Simulation summary

| Compound | System | Functional | Remark | Result |
|---|---|---|---|---|
| amorphous WO3 with 4.1 OH/nm² (model of the native oxide on W) | reaction O-[C3H9Si]* + HfCl4 → O-HfCl3* + [C3H9Si]Cl at a full inhibitor layer of (dimethylamino)trimethylsilane (bound by SiMe3(NMe2) + H* → SiC3H9* + C2H7N; 2.7 per nm²), 1.46 nm² cell | HSE06-D3(BJ)//r²SCAN+rVV10 | not checked against measurements; one patch of a glass that a learned potential made | E(adsorbed products) − E(separated reactants) 0.67 eV; ΔE_rxn (separated reactants → separated products) 0.02 eV |
| reaction Al(hfac)(CH3)2* → Al(CH3)2* + hfac* on Rh(111) | hfac: hexafluoroacetylacetonate | rev-vdW-DF2 | this method puts whole depositions too far uphill; a bond is so stretched that an adsorbate may be little more than its pieces | Δ_rE for separately adsorbed species 0.95 eV |
| otherwise clean Si(001)-2×1, with its top layer of Ge | reaction AsH* → As* + H* (decomposition of an adsorbed fragment; the group's H moves to a surface Ge atom that is two bonds from its site) bridging the two atoms of one dimer (Ge and Ge), 2.36 nm² cell | r²SCAN+rVV10 | not checked against measurements | reaction energy 0.22 eV |
| elementary step CH3CHCHC* + * → CH2CHCHC* + H* on Mo(110) | - | optB88-vdW//rev-vdW-DF2 | not checked against measurements | Δ_rE for separately adsorbed species -0.52 eV |
| dissociation of adsorbed N2H4 into adsorbed NH2NH and H on NH-precovered Ru(0001) (5.9 NH per nm²) | 1.02 nm² cell | RPBE//rev-vdW-DF2 | not checked against measurements | Δ_rE for separately adsorbed species -0.38 eV |
| loss of one I atom from adsorbed SiHI2 to the Ni/Si-terminated NiSi(111) surface, leaving SiHI* and I* | - | r²SCAN+rVV10//rev-vdW-DF2 | not checked against measurements | Δ_rE for separately adsorbed species -0.75 eV |
| reaction Ni(CO)3* → Ni(CO)2* + CO* on Al/Ni-terminated NiAl(110) precovered with 5.3 Al(CH3) per nm² | 0.94 nm² cell | optB88-vdW//rev-vdW-DF2 | this method puts whole depositions too far uphill | Δ_rE for separately adsorbed species -0.77 eV |
| otherwise hydrogen-covered (110) surface of silicon | reaction Si2H5* + H* → SiH2* + SiH4(g) (elimination from an adsorbed fragment; the group's SiH3 leaves with the other site's H, and its Si atom bonds to that site) at two bonded surface atoms (Si-Si2H5 and Si-H), 1.25 nm² cell | HSE06-D3(BJ)//r²SCAN+rVV10 with a ωB97M-V cluster correction | not checked against measurements | energy of the separated products relative to the initial state 1.76 eV; reaction energy (to the adsorbed products, before desorption) 1.55 eV; desorption energy of the gaseous byproduct 0.21 eV |
| the reaction Mo(NH)I3* + H* → Mo(NH)I2* + HI* on Mo/N-terminated β-Mo2N(001) | - | RPBE//rev-vdW-DF2 | this method puts whole depositions too far uphill; the program warned about an electronic state | Δ_rE for separately adsorbed species 1.65 eV |
| the reaction SiHCl2* → SiCl2* + H* on Si-terminated ZrSi2(021) (axes c < a < b) | - | RPBE//rev-vdW-DF2 | not checked against measurements | Δ_rE for separately adsorbed species -0.37 eV |
| loss of one O atom from adsorbed OSiO to the Al/Co-terminated CoAl(110) surface, leaving SiO* and O* | - | rev-vdW-DF2 | not checked against measurements | Δ_rE for separately adsorbed species 0.15 eV |
| dissociation step *SiHCH3 → *CH3 + *SiH on the (0001) facet of Co | - | rev-vdW-DF2 | not checked against measurements | Δ_rE for separately adsorbed species 0.47 eV |
| iodine transfer from adsorbed Al(CH3CH(CH2)CH3)I to the Al/Sc-terminated Al3Sc(111) surface leaving adsorbed Al(CH3CH(CH2)CH3) | - | rev-vdW-DF2 | this method puts whole depositions too far uphill | Δ_rE for separately adsorbed species -0.07 eV |
| 2×1-reconstructed clean Si(001) surface at +3.0% biaxial in-plane strain | reaction As (adatom) + Si (top layer) → As (top layer) + Si (adatom) (an adatom's exchange into the top layer), 2.51 nm² cell | RPBE//r²SCAN+rVV10 | not checked against measurements; a bare dimer is flat rather than buckled in some state; a structure isn't fully relaxed; its electronic state is in doubt; on this stretched face a flat dimer may be lower | energy of the products relative to the reactants -0.18 eV |
| reaction Ti(CH3NCH2)(N(CH3)2)3* → Ti(N(CH3)2)3* + CH3NCH2* on Al-terminated Al3Ti(110) | - | optB88-vdW//rev-vdW-DF2 | this method puts whole depositions too far uphill | Δ_rE for separately adsorbed species -0.60 eV |
| reaction dmap* + NH3* → Hdmap* + NH2* on Ni(111) | Hdmap: 1-dimethylamino-2-propanol, dmap: 1-dimethylamino-2-propoxide | optB88-vdW//rev-vdW-DF2 | not checked against measurements | Δ_rE for separately adsorbed species 0.88 eV |